Q: What does r²SCAN give for bulk BP (F-43m) in which Si substitutes for 6.25% of the P (N_Si = 2.7×10²¹ cm⁻³) (r2SCAN cell size and shape kept as before doping, periodically spaced neutral dopants, local point group -43m) (remark: not checked against measurements)?
A: The mean NN distance d<sub>NN</sub> of Si is 2.015 angstrom, the off-site displacement of the silicon atom is 0.00 angstrom and the ⟨d<sub>NN</sub>⟩ of the replaced atom in the pure host is 1.964 angstrom.